Simulation summary

cubic Cu$_{3}$N (space group Pm$\bar{3}$m), (110) biaxial strain, ε = +1.6%
functional: HSE06 hybrid DFT
computed minimum direct band gap: 1.581 eV
expt.: Cu3N (Pm-3m): smallest direct gap = 2.21 eV (film, deposited in pure N2 at 3.5 Pa, Tauc plot)

Pb5CdSeTe5 (space group P3m1)
functional: GFN1-xTB (tight binding)
arithmetic mean of the Voigt and Reuss shear moduli: 24.43 GPa
E$_{VRH}$: 66.32 GPa
elastic stiffness constant C$_{11}$: 109.9 GPa
elastic stiffness constant C$_{12}$: 54.49 GPa
elastic stiffness constant C$_{13}$: 68.04 GPa
elastic stiffness constant C$_{33}$: 96.99 GPa

rhombohedral FeKSe$_{3}$ (space group R$\bar{3}$m)
functional: TASK
max. atomic spin moment m$_{s}$: 2.926 Bohr magnetons

monoclinic Mg$_{2}$SrBa$_{3}$Si$_{4}$O$_{14}$ (space group Cm), +2% [010] uniaxial strain
functional: DFT (PBEsol)
volume: 15.0 A^3/atom

tetragonal Al$_{5}$CuMn$_{4}$ (space group P4/mmm)
functional: PET-OMat-S (machine-learned potential)
remark: without LO-TO splitting
highest phonon wavenumber at q = 0 (without LO–TO splitting): 328 1/cm

tetragonal Rh$_{2}$USi$_{2}$ (space group I4/mmm)
functional: PBEsol+SOC
total magnetic moment per atom: 0.00 μB per atom

monoclinic ZnHg$_{2}$Cd$_{2}$Se$_{3}$S$_{2}$ (space group Cm), (100) biaxial strain, ε = -1%
functional: r2SCAN meta-GGA
energy difference ΔE with respect to the unstrained lattice: 1.368 meV atom⁻¹
half-trace of the in-plane stress tensor (compression negative): -0.770 GPa

cubic BiPu$_{4}$Sb$_{3}$ (space group Pm$\bar{3}$m)
functional: DFT (PBEsol)
cell parameter a: 6.194 Å
ρ: 10.84 g/cc
average nearest-neighbor distance ⟨d$_{NN}$⟩: 3.097 Å